Simulation summary

According to SCAN, CrMoO6 (P21/m, monoclinic) has a calculated band gap E_g of 1.52 eV.
According to HSE06 hybrid DFT, anatase-type SnO2 (I41/amd) has a calculated band gap E_g of 2.87 eV. Measurements on SnO2 (phase not stated) find a band gap of 3.6 eV (macroscopic bulk).
According to GFN1-xTB (tight binding), willemite-II Si3N4 (+2.4% biaxial strain in (111), no Poisson relaxation) has a m_e* of 0.81 m₀. Experiment gives Si3N4 (amorphous) an electron mass of 0.5 m_e (film, approximate value).
According to PET-OMat-S (machine-learned potential), GeSi3O8 (P2/m, monoclinic) (-1.6% axial strain in the [100] direction) has a total energy per atom referenced to zero strain of 1.999 meV atom⁻¹ and a uniaxial stress σ (positive in tension) of -4.763 GPa.
According to GFN1-xTB (tight binding), rutile TiO2 has a calculated E_g (direct) of 1.492 eV. In experiments on it, the smallest direct gap is 3.2 eV (rutile).
According to rev-vdW-DF2, 2H-WS2 (P63/mmc, hexagonal) has a lowest zone-center optical phonon frequency (negative if imaginary) of 26.40 cm^-1.
According to GFN1-xTB (tight binding), a sheet of PtS2 (+2% biaxial strain in its plane) has a hole effective mass (harmonic mean over directions) of 1.623 m₀, a total energy per atom referenced to zero strain of 7.334 meV atom⁻¹ and an avg. in-plane σ_2D (tension > 0) of 1.507 N/m.
According to GW (G₀W₀@PBE), Ge2BiInS5 (P3m1, trigonal) has a calculated E_g (direct) of 0.960 eV.
At the DFT (PBEsol) level, PbCdSSe (R3m, rhombohedral) (under 4 GPa) shows a unit-cell edge length a of 4.007 angstrom, a c-axis lattice parameter of 19.54 angstrom, a crystal density of 7.892 g/cc, an average distance from each atom to its closest neighbor of 2.765 angstrom, a shortest Se–neighbor distance in the first coordination shell of 2.786 angstrom and a maximum distance from Se to its first-shell neighbors of 2.959 angstrom.
At the PBE+D4 level, Hg2PBr (R3m) (+1.5% biaxial strain in the (0001) plane) shows a density of states within about 0.2 eV of the Fermi energy of 0.120 states/eV per atom.
According to DFT (PBEsol), CuBiO2 (P4mm, tetragonal) has a density of states within about 0.2 eV of the Fermi energy of 0.185 states/eV per atom and a ⟨v_F⟩ of 5.310 10⁵ m/s.
According to DFT (PBE), HfZrGe2 (P4/mmm, tetragonal) (remark: without LO-TO splitting) has a highest phonon wavenumber at q = 0 (without LO–TO splitting) of 243 cm^-1.